Calculated properties

r2SCAN predicts that Hf3Pb2CN (P21/m) has a computed band gap of 0.0 eV.
HSE06 gives Ag2W5S12 (P2) a computed least direct gap of 2.04 eV.
r2SCAN predicts that Hg3Zn2Be5Te10 (I-4) has a density of 6.30 g/cm³, an energy above competing phases of 20 meV/atom and a cohesive energy of 2.69 eV/atom.
r2SCAN predicts that InNb8O14 (Pbam) has a density of 6.28 g/cm³, an energy above competing phases of 42 meV/atom, a cohesive energy of 6.61 eV/atom and a states at Fermi level of 0.13 per eV per atom.
r2SCAN gives Cs3Cu3P2 (R-3m) a net moment of 0.0 μB per atom.
r2SCAN predicts that Ca4Ir3 (I-43d) (remark: the magnetic order is undecided) has a largest atomic moment of 0.39 μB, a magnetisation of 0.07 T and a size of the spin polarisation at Fermi level of 100 %.
band alignment in G0W0 (on r2SCAN's bands) predicts that the (0001) surface of CsLa2PS2 (R-3m) has an ionisation energy by G0W0 of 1.73 eV and an electron affinity by G0W0 at the most stable face of 0.48 eV.
r2SCAN gives YScCu2Zn2P4 (P3m1) a shear modulus of 58 GPa and a Young's modulus of 146 GPa.